Calculated properties

NiPtW in I4mm / HSEsol / DOS near E$_F$ (about ±0.2 eV) 0.562 states/eV per atom / average band velocity magnitude at E$_F$ 5.855 10⁵ m/s
Sn3SSe3Te2 in P3m1, on the lattice of Pt3SSe3Te2 / DFT (r2SCAN) / DOS near E$_F$ (about ±0.2 eV) 0.250 states/eV per atom
rock salt tantalum(IV) carbide / AM05 / DOS near E$_F$ (about ±0.2 eV) 0.304 states/eV per atom / average band velocity magnitude at E$_F$ 9.740 10⁵ m/s
Co$_2$TaB$_4$ in Immm / LAK / DOS near E$_F$ (about ±0.2 eV) 0.250 states/eV per atom
Ta3MoSnP3 in Amm2, on the lattice of Ta3MoAsP3 / r2SCAN+D3(BJ)-ATM / DOS near E$_F$ (about ±0.2 eV) 0.360 states/eV per atom
Cu3SbS4 in P-43m, +1.2% uniaxial strain along [111] / optB88-vdW / DOS near E$_F$ (about ±0.2 eV) 0.402 states/eV per atom / strain energy 0.643 meV atom⁻¹ / applied uniaxial stress (σ > 0 for tension) 0.826 GPa
AlIn$_7$ in Fm-3m / DFT-LDA (remark: doubtful) / DOS near E$_F$ (about ±0.2 eV) 0.452 states/eV per atom
RuAl7 in Cmmm / DFT (r2SCAN) / DOS near E$_F$ (about ±0.2 eV) 0.450 states/eV per atom
AgIr$_2$ScB$_2$ in Cmmm / DFT (PBEsol) / DOS near E$_F$ (about ±0.2 eV) 0.458 states/eV per atom / isotropic shear modulus μ (Hill approximation) 89.85 GPa / VRH Young's modulus 233.8 GPa / Hill-averaged Poisson ratio 0.301 / longitudinal wave speed c$_L$ in a polycrystal 5.233 km s⁻¹ / v$_t$ (polycrystal) 2.793 km s⁻¹
AlW in Fd-3m / DFT (PBEsol) / DOS near E$_F$ (about ±0.2 eV) 0.244 states/eV per atom / average band velocity magnitude at E$_F$ 4.360 10⁵ m/s / direction-averaged Drude plasma frequency 3.113 eV / mean ρ$_0$ × λ over crystal directions 27.58 10⁻¹⁶ Ω m²
MoTaCSe$_2$ in P3m1 / HISS / DOS near E$_F$ (about ±0.2 eV) 0.304 states/eV per atom
MgMnSn in P4/nmm / hybrid DFT (HSE06) / DOS near E$_F$ (about ±0.2 eV) 0.270 states/eV per atom / electron spin polarization in an energy window around E$_F$ -17.26 % / largest on-site spin moment 4.405 μ_B
Rh$_2$BaSb in R-3m / optB88-vdW / DOS near E$_F$ (about ±0.2 eV) 0.454 states/eV per atom / average band velocity magnitude at E$_F$ 4.058 10⁵ m/s
MoGeSi in C2/c / optB88-vdW / DOS near E$_F$ (about ±0.2 eV) 0.130 states/eV per atom
AlRuMn in P4/nmm / rMS-RPBEl / DOS near E$_F$ (about ±0.2 eV) 0.995 states/eV per atom
LaRhSi2 in R-3m / DFT (r2SCAN) / DOS near E$_F$ (about ±0.2 eV) 0.404 states/eV per atom / average band velocity magnitude at E$_F$ 4.644 10⁵ m/s / direction-averaged Drude plasma frequency 3.766 eV / ω$_p$ (basal plane) 4.170 eV / ħω_p,c 2.790 eV / mean ρ$_0$ × λ over crystal directions 19.12 10⁻¹⁶ Ω m²